Al in No. 225, brittle cleavage on a (111) plane containing an interstitial fluorine layer, F areal density 3.63 nm⁻², i.e. 1 per 4 in-plane primitive cells, uncharged cell, interlayer spacing 2.30 Å at the cut
functional: r2SCAN
remark: not checked against measurements
change in the rigid work of separation per F atom (from the pure crystal's): -1.58 eV
peak traction (in rigid separation): 5.48 GPa
relative change in the peak traction (from the pure crystal's): -59.7 %